Simulation summary

Crystal & Symmetry & Case & Functional & Wavenumber of the lowest-lying optical phonon at the Brillouin zone centre (negative if imaginary) [cm⁻¹] \\
\hline
In₆P₄SbAs & #8 & (010) biaxial strain, ε = -3% & SevenNet-0 (machine-learned potential) & 38.92 \\